{"formula": "low-density amorphous InGaZnO4 (4.75 g/cm³)", "case": "Zn atom (bonded to 4 O; 3.86 Å from the defect) at an O vacancy (charge +2; the missing O was bonded to 3 In and 1 Ga; nearest metals In at 2.4 Å, In at 2.6 Å, Ga at 2.7 Å, In at 3.0 Å and Zn at 3.6 Å)", "xc": "HSE06 on r²SCAN geometries", "remark": "such values missed their lab check; a learned potential made the glass; the structure isn't a minimum in HSE06; includes a lasting rearrangement of the glass", "⁶⁷Zn C_Q [MHz]": -23.8}